Computed values

At the DFT-HSE06 level, the Al_Zr–Y_Zr complex in baddeleyite (zirconium dioxide) (charge -1, spin 1/2, about C1 symmetry, nucleus: Zr with 7 O at 2.05 to 2.28 Å, 6.76 Å from the atom with the most spin) (remark: this charge is never the stable one; the isotropic part is numerically unsure by about 3 MHz; the isotropic part lacks core polarization) shows a smallest-magnitude principal value of the ⁹¹Zr hyperfine tensor of -0.92 MHz, an A(⁹¹Zr) principal value (middle in magnitude) of -0.94 MHz and a ⁹¹Zr principal hyperfine coupling constant of largest magnitude of -1.63 MHz. According to HISS, substitutional B on the C site with added H near the SiO2/4H-SiC{0001} interface (d = 1.3 Å into 4H-SiC, interface 1: SiO2/Si-face 4H-SiC(0001)) (remark: one site in one model; its depth differs with its charge; the same calculation in HSE06 missed its lab check) has a +1/0 trap level above the valence band edge of 4H-SiC of 0.31 eV. At the DFT-r2SCAN level, Ga2SSe2 monolayer, α-In2Se3 structure, sulfur-gallium-selenium-gallium-selenium from the bottom (polar form = fourfold metal below, reversed form = fourfold metal above, evaluated at the polar form's lattice) (remark: not checked against measurements) shows a valence band maximum with respect to the top-surface vacuum level of -5.090 eV and a CB edge position vs. top vacuum level of -3.427 eV. According to ωB97M-V//ωB97X-D3(BJ), the prereaction complex for the ligand exchange CoCl2(g) + Zn(C2H5)2(g) → Co(C2H5)Cl(g) + Zn(C2H5)Cl(g) (spin multiplicity 4) (remark: not checked against measurements) has an enthalpy minus the summed enthalpies of the isolated reactants, all at 298 K of -41.9 kJ mol⁻¹. According to DD-r2SCAN, the Mn_Ga–Sn_Ga complex in gallium nitride (GaN) (lowest-energy structure taken separately for each charge) (remark: the pair may not be bound; not checked against measurements) has a defect relaxation volume in charge state +2 at EF = E_VBM of 7.3 Å3, a relaxation volume in charge state +2 with the Fermi level at the conduction band minimum of 19.4 Å3, a change in formation energy per unit tensile biaxial strain in the (001) plane for charge state +2 with the Fermi level at the valence band maximum of -234 meV/%, a rate of change of the formation energy with uniaxial-stress tensile strain along [100], q = +2, Fermi energy at the valence band edge, lowest value over orientations of -105 meV/% and a strain coefficient of the formation energy (tension positive) for uniaxial loading along [100] with free lateral relaxation, most positive over orientations, charge +2, Fermi level at EV of -50 meV/%. According to r2SCAN+rVV10, the band of the bend of OH bonded to Si (mixed with the Si-O stretch of OH bonded to Si; motion of the slab's own bonds; the 2nd highest in wavenumber of 3 such; one mode per cell) at the reacting site before the step Ge-O-H* + Hf(NMe2)4 → Ge-O-Hf(NMe2)3* + HNMe2 (earlier: GeCl4 binds at O-H and loses Cl as HCl, then H2O replaces the grafted group's Cl with OH, releasing HCl (three times)) on α-cristobalite SiO2(101) surface with 4.9 single silanol groups per nm² (1.6 nm² per periodic cell) has a share of the assigned vibration in the band of 58 %. According to RPBE//rev-vdW-DF2, *Al(CH3)2Cl + *NiCl2 → *Al(CH3)2Cl2 + *NiCl on the mixed Al/Ni-terminated NiAl(110) surface (remark: this method puts whole depositions too far uphill) has a reaction energy with each species adsorbed separately of 0.00 eV. At the harmonic transition-state theory on r2SCAN+rVV10//rev-vdW-DF2 level, the reaction Ta(CH3)3Cl2* → Ta(CH2)(CH3)2Cl2* + H* on Si-terminated TaSi2(10-12) precovered with 11.8 Si per nm² (1.53 nm² cell) (remark: the same calculation in rev-vdW-DF2 missed its lab check on clean surfaces' barriers; the surface itself rearranges; only an estimate, as no saddle converged; may be too fast, as any rise to the separated fragments isn't counted) shows a log10 k_fwd (s⁻¹) at 200 °C of -0.7, a log10 k_fwd (s⁻¹) at 300 °C of 1.4, a log10 k_fwd (s⁻¹) at 400 °C of 2.9 and a log10 of the reaction probability per gas-surface collision at 300 °C of -10.5.